crystal, symmetry, system, theory, remark, result
β2 phase of the otherwise clean InAs(001)-(2×4) surface, -, "reaction C2H5* → H* + C2H4(g) (β-hydride elimination; the group's β H atom goes to a surface As atom that is bonded to its site) at a threefold atom at the trench's edge and the dimer atom that it bears (In-C2H5 and bare As), 2.96 nm² surface cell", rev-vdW-DF2//r2SCAN+rVV10, not checked against measurements, activation barrier relative to the start of the reaction pathway 1.34 eV; reverse activation barrier measured from the adsorbed final state 0.55 eV
"a-Si:H (10% H, H12Si108 cell)", -, "reaction Si-Si + H2S → Si-SH + H-Si of one molecule with one Si-Si bond, one bond chosen as typical (2.29 Å), attacked Si coordinated by 1 H and 3 Si, leaving Si by 4 Si, angles to the bond 103°, 113°, 123°", rev-vdW-DF2 on r2SCAN+rVV10 geometries, "barely checked against measurements; a learned potential made the glass; probably about 0.2 eV too low, to judge by coupled cluster on molecules; the attacked bond doesn't fully break", energy barrier relative to the most stable pre-reaction complex at the bond 1.23 eV
diamond(001)-2×1 with the rest of the surface covered by H, -, "reaction SiH3* → SiH3(g) (desorption of a radical) at a surface C atom, H bonded to a neighbouring C, A = 1.01 nm² per cell", r2SCAN+rVV10, not checked against measurements, ΔE_des 3.46 eV
the aqueous equilibrium [TiO(H2O)5]²⁺ + C4H6O5 ⇌ [TiO(C4H6O5)(H2O)4]²⁺ + H2O, -, "ligand, in any protonation state: L-malate", LC-ωPBE-D3(BJ)/SMD//B3LYP-D4 with no outer waters, "not checked against measurements, and ωB97M-V/SMD's mean absolute error on binding constants is 9.3 log units", log K at 25 °C -1.9
gas-phase ion-pair formation e⁻ + V(NtBu)Br3 → VBr3⁻ + NtBu⁺ (rearranged) + e⁻, -, -, PBE0-D3(BJ)//ωB97X-D3(BJ), not checked against measurements; the double hybrid and the other functionals disagree, minimum energy thermochemically required for the reaction at 0 K 6.51 eV
the gas-phase oxidative addition TaHCp2 + Si2H6 → TaH(SiH3)2Cp2, -, -, ωB97X-D3(BJ), -, "product Si-Si distance (bond broken in the reaction) 2.97 Å; Si–Si Mayer bond order in the product (cleaved bond) 0.15; interatomic distance of the shorter new Ta-Si bond in the product 2.58 Å; MBO(Ta-Si), shorter new bond, product 0.89; Ta-Si distance of the longer new bond in the product 2.60 Å; MBO of the longer newly formed Ta–Si bond in the product 0.86"
C diffusion along the coincidence interface of Ru(0001) with Si-terminated 3C-SiC(111), -, "matched at 4:3 surface cells, rotated by 30°, SiC strained by 1.4% and 1.4%", r2SCAN, this method missed its lab check; an idealized interface, activation energy for migration of interstitial C along [2-1-10] 1.28 eV; activation energy for migration of interstitial C along [01-10] 1.28 eV
distorted form of the adsorbate-free c-TaN(100) surface, -, "N atom (bonded to 2 H and N, and to Ta of the surface; one of 2 alike) of intact adsorbed N2H4, surface coverage 0.65 nm⁻²", r2SCAN+rVV10, "the thin slab distorts; the surface is metastable, as it has a lower form", bond length d(N-H) 1.02 Å; nitrogen–nitrogen bond length 1.47 Å; distance from adsorbate N to the bonded surface Ta atom 2.36 Å; vertical distance above the highest heavy atom of the adsorbate-free surface 1.6 Å
monoclinic HfO2, P21/c, "Ba on Hf's site next to Nb on Hf's site, in its lowest form at each charge", HSE06, the pair may not be bound; the supercell may bias an open shell's anisotropy; not checked against measurements, "change in defect formation energy at -1.5% volumetric strain under hydrostatic deformation, charge state -3, Fermi level at the VBM 410 meV; E_form(ε_biax = +2%) − E_form(ε_biax = 0), (001) plane, q = -3, E_F = E_V -967 meV; ΔE_f (q = -3, E_F = E_VBM) at -1% strain under uniaxial stress along [100] 235 meV; ΔE_f (q = -3, E_F = E_VBM) at +1% strain under uniaxial stress along [100] -250 meV"
α-cristobalite SiO2(101) surface with 4.9 single silanol groups per nm², -, "band of the Mo-O stretch of O bonded to Mo and Si (mixed with the Si-O stretch of O bonded to Mo and Si; one mode per cell) at the reacting site after the step O-MoCl4* + SiH4 → O-MoHCl3* + SiH3Cl (earlier: MoCl5 binds at O-H and loses Cl as HCl), cell area 1.6 nm²", rev-vdW-DF2, the product may have lower forms, average length of the stretching bonds 1.796 Å
InP, F-43m, "Bi on P's site at the In core of the 90° Shockley partial, Burgers vector 1/6⟨112⟩, line along ⟨110⟩, glide plane (111), core structure: glide set, with the double-period reconstruction, one defect per 16.7 Å of line", r2SCAN, -, "d_NN(Bi) at the dislocation core, q = +2 2.86 Å; q_Löwdin(Bi) at the dislocation core, defect charge q = +2 -0.03 e; distance of the lowest-energy site from the dislocation core centre, charge state +2 0.3 Å; excess Voronoi volume of its most stable site in the clean dislocation core, for charge state +2 0.6 %"
Ge-Si bond-breaking step in wet etching of SiGe (modeled by the GeH2F-SiH3 cluster) by liquid water, -, "in neat water with 3 additional explicit waters, direct route without adduct formation", DLPNO-CCSD(T)/CBS//B3LYP-D4 plus ωB97M-V/SMD solvation, this method missed its lab check; the change with temperature is unreliable; ωB97M-V's barriers for Ge and SiGe are far above those from measured etch rates, base-10 logarithm of the per-bond Eyring rate (s⁻¹) in neat water at 80 °C -15.4; base-10 logarithm of the per-bond Eyring rate (s⁻¹) in neat water at 160 °C -11.5
Mo, Im-3m, "ordered alloy with Ni on 1 of 16 Mo sites, charge-neutral Mo15Ni cell with Pm-3m symmetry, uniaxial tensile loading along [100], all other stress components relaxed to zero", r2SCAN, -, transverse strain ε_[010] under an applied tensile strain of 12.5% -3.7 %; transverse strain ε_[010] under an applied tensile strain of 13.8% -4.2 %; transverse strain ε_[010] under an applied tensile strain of 15% -4.8 %
yttrium at the Σ9 (221)[1-10] symmetric tilt grain boundary in fcc copper, -, one impurity atom per 0.77 nm², r2SCAN, not checked against measurements, "surface segregation energy from a substitutional site in bulk Cu, solute left at its as-cleaved site (negative if bound) -1.63 eV"
GaAlAs2 (P-4m2) with Cd on 3.12% of the Al sites (3.4×10²⁰ cm⁻³), -, "ordered alloy, periodic array of neutral dopants, at the undoped r2SCAN lattice, no spin-orbit coupling", r2SCAN, not checked against measurements, VBM position above E_F 0.111 eV; energy difference between the conduction band edge and the Fermi level (E_c − E_F) 1.482 eV
"freestanding ZrO2 membrane with (010) faces and 6 cation layers, derived from the polar oIII polymorph (Pca2_1)", -, "c as polar axis, peroxo groups on both surfaces from 2 additional O per 27 Å² on each", one-shot HSE06 on r2SCAN+rVV10 orbitals and geometries, not checked against measurements; the bare film is only metastable, "surface peroxide formation energy E_f per extra O atom (bare slab reference, O2 reservoir, negative if favorable) 0.268 eV; ionisation energy minus that of the adsorbate-free film (taken from the bulk valence band edge, mean of both sides) 1.66 eV"
zinc-blende GaAs, -, "H–B complex (H_i–B_Ga), charge +1, Cs symmetry, local vibrational mode: the highest of 6, mainly a stretch of As-H", r2SCAN, the structure may be metastable in r2SCAN, kinetic energy distribution (KED) fraction for the H atom in the defect 0.99; angle of the mode eigenvector to a ⟨111⟩ axis at the defect's hydrogen atom 3 deg
"GaN(10-10), with one NH2 on each top Ga and one H on each top N, after replacing 4.1 NH2 per nm² by Cl", -, "removal of one surface atom as GaCl3(g), 0.99 nm² cell", r2SCAN+rVV10, not checked against measurements; an upper bound, "energy cost of removal at the easiest site found, with any ligands abstracted from the surface 9.77 eV"
amorphous phase of In-Ga-Zn-O with 5:1:6 cation stoichiometry, -, "O atom (bonded to 1 In, 1 Ga and 1 Zn; 2.91 Å from the defect) at an O vacancy holding one H (charge -1; as H on metal; the missing O was bonded to 4 Zn; nearest metals Zn at 1.8 Å, Zn at 1.9 Å, Zn at 2.1 Å, Zn at 2.1 Å and Ga at 3.5 Å)", r2SCAN, "not checked against measurements; a learned potential made the glass; it may ionize in a larger cell; metals trap two of the electrons, and in HSE06 such forms are almost never as stable as charge +1; without the cell's charged background, about 0.2 eV higher per unit of positive charge; with the core hole its sign may differ", "ΔE_B(O 1s, initial state) with respect to the pristine-film O average 0.44 eV; initial-state contribution to the O 1s binding energy shift, referenced to the same atom with no defect present 0.00 eV"
amorphous In-Ga-Zn oxide (In:Ga:Zn = 1:4:1), -, "Ga atom (bonded to 4 O; to 5 O without the defect; 2.42 Å from the defect) at an O vacancy holding two H (charge 0; as two H on metals; the missing O was bonded to 3 Ga and 1 Zn; nearest metals Ga at 1.7 Å, Ga at 2.0 Å, Ga at 2.4 Å, Zn at 2.7 Å and Ga at 3.5 Å)", r2SCAN, such values missed their lab check; a learned potential made the glass, C_Q(⁷¹Ga) 13.2 MHz; EFG tensor asymmetry 0.75
amorphous gallium zinc oxide with an atomic Ga:Zn ratio of 1:1, -, "Ga atom (bonded to 5 O; 3.98 Å from the defect) at an O vacancy (charge +2; the missing O was bonded to 4 Zn; nearest metals Zn at 2.3 Å, Zn at 2.5 Å, Zn at 2.7 Å, Zn at 2.7 Å and Ga at 3.3 Å)", r2SCAN, such values missed their lab check; a learned potential made the glass, C_Q(⁷¹Ga) 12.7 MHz; EFG tensor asymmetry 0.55
4H-SiC, -, "Be–B complex (Be_Si–B_C), 4H polytype, charge -2, spin 1/2, on the hexagonal site of Si and the quasi-cubic site of C, about Cs symmetry, nucleus: C with 4 Si at 1.87 to 1.91 Å, 3.07 Å from the atom with the most spin, mean of 2 alike", DD-PBE0 on HSE06 geometries, -, carbon-13 contact hyperfine coupling 15.3 MHz; anisotropic ¹³C HFC A_aniso (A∥ = A_iso + 2A_aniso) 3.99 MHz; spin-up minus spin-down electron count in the atom's Voronoi cell 0.037 electrons
β-phase Ga2O3 (C2/m) at a doping level of 3.2×10²¹ cm⁻³ (Bi substituting for 8.33% of the Ga atoms), -, "periodic neutral impurity centers, 6 O in the first coordination shell, pristine r2SCAN lattice vectors, non-SOC calculation", HSE06 on r2SCAN geometries, not checked against measurements; the conduction band edge is ill-defined, change in energy on doping of the lowest level arising from the conduction band edge splitting -3.012 eV; lowest-sublevel spectral weight of the split conduction band minimum (CBM) 33 %; energy shift on doping of the second-lowest component of the split conduction band minimum 0.715 eV; unfolded spectral weight of the second-lowest component of the split conduction band minimum 62 %
TaB2, P6/mmm, interstitial Cd diffusion, r2SCAN, -, Cd magnetic moment in the lowest-energy configuration 0 μ_B; ground-state relaxation volume 28.8 Å³; closest Cd-B contact in the lowest-energy structure 2.06 Å; closest Cd-Ta contact in the lowest-energy structure 2.62 Å